Computed values

Formula, Symmetry, Case, Functional, Result
CaCuF6, R-3, -0.8% biaxial strain in the (0001) plane, r²SCAN, minimum optical phonon frequency ω_min at the Γ point (imaginary modes negative) -350.8 cm^-1
trigonal B2NP, "P3m1, No. 156", -, GFN1-xTB (tight binding), electron effective mass 0.74 mₑ
monoclinic Ga2Te2S, "Cc, No. 9", -, GGA-PBEsol, "speed of sound (longitudinal, polycrystalline) 3.030 km s⁻¹; shear sound speed (polycrystalline) 1.802 km s⁻¹; Debye temperature from elastic constants 193.0 K"
In3AlAs2Sb2, Cmm2, -, r²SCAN+rVV10, mean atomic volume 29.8 Å³ per atom